Simulation summary

At the HSE level, Ti3InB4 (space group Pmmm) shows a volume of 11 Å³/atom.

According to r²SCAN, titanium orthosilicate (TiSiO4) (space group I-4) (-1.5% isotropic strain within the (001) plane) has a volume of 20 Å³/atom.

At the r²SCAN level, V2Ru3Zn (space group P4/mmm) shows a volume of 13 Å³/atom.

At the PET-OMAD-S (machine-learned potential) level, Rh4Bi4Se3S (space group R3) (+1.6% [11-20] uniaxial strain) shows a volume of 20 Å³/atom.

At the GGA-PBEsol level, PtBiTe (space group Pmn21) shows a volume of 26 Å³/atom.

According to r²SCAN, ScHfTaO6 (space group P42nm) (+1.5% [100] uniaxial strain) has a volume of 12 Å³/atom.

According to GGA-PBEsol, BaSr3O4 (space group Cmmm) has a volume of 18 Å³/atom.

At the r²SCAN level, Nb2WMo (space group Cmm2) shows a volume of 17 Å³/atom.